{"formula": "Si₂Ge≡Si• centre near the HfO2/SiO2/Si0.75Ge0.25(001) interface, Si0.75Ge0.25 pseudomorphically strained to Si", "case": "0.4 Å into the Si0.75Ge0.25 from interface 1, the upper (001) face of Si0.75Ge0.25 against SiO2, total charge 0, reaction: Si-H + H2O → Si-OH + H2", "xc": "RPBE", "remark": "one path at one site in one model; more than one step, with one saddle converged; not checked against measurements", "energy of the transition state with respect to a lone neutral passivated site and a free H2O molecule [eV]": 1.73}
{"formula": "unsaturated bond on a Ga atom bonded to three N atoms, close to the interface of Al2O3 on Al0.25Ga0.75N(0001)", "case": "0.9 Å into the Al0.25Ga0.75N from interface 1, the Ga face, (0001), of Al0.25Ga0.75N against Al2O3, total charge 0, reaction: among the atoms of Ga-F + H2O, a step that breaks Ga-F, O-Al, Al-F and O-H and forms O-H, Al-O and Al-F", "xc": "HISS", "remark": "one path at one site in one model; a more direct path may be much lower; not checked against measurements", "energy of the transition state with respect to a lone neutral passivated site and a free H2O molecule [eV]": 1.48}